Simulation summary

We ran TASK on interstitial H near the interface of amorphous Al2O3 on amorphous SiO2 (2.6 Å into the amorphous Al2O3 from interface 1, bonded to 1 O at charge +1, bonded to 2 Al at charge -1) (remark: one site in one model; shallow levels aren't counted; its depth differs with its charge) and found that its thermodynamically stable charge state with E$_{F}$ at the valence band maximum of amorphous Al$_{2}$O$_{3}$ is 1 e and its charge state of lowest formation energy at the conduction band minimum of amorphous Al$_{2}$O$_{3}$ is -1 e.